## amorphous InGaZnO₄ quenched at 270 K/ps, O atom (neighbours Ga at 1.85 Å (which has 4 O), Zn at 1.91 Å (4 O), Zn at 1.97 Å (4 O)), pristine, quenched model 1, 1 eV broadening, energies calibrated against the measured ZnO peak
r2SCAN with a full core hole results
remark: not checked against measurements; a learned potential made the glass
O K-edge absorption cross section at the 1st of 2 peaks: 1.05 Mb
σ_peak (O K-edge, 2nd of 2 peaks): 0.56 Mb